Compound	Symmetry	System	Theory	Cell volume per atom [Å^3/atom]
SrMg₂Bi₂O₈	R3̄	-	DFT (r2SCAN)	14
Hg₂Zn₃S₂Se₃	Imm2	-	PET-OMat-S (machine-learned potential)	25
ordered In₀.₄Al₀.₆P	R3m	-	PET-OMat-S (machine-learned potential)	23
Mg₃LuTi₂N₃O₃	C2/m	-	DFT (PBEsol)	10
LuLi₆Se₈	Fm3̄m	-	DFT (r2SCAN)	29
Ca₂Si₃O₈	C2/m	+1% biaxial strain in the (001) plane	hybrid DFT (HSE06)	11
La2BiTe	Pmmn	-	DFT (PBEsol)	34
AuZn₂Ge	P4/mmm	-	DFT (r2SCAN)	16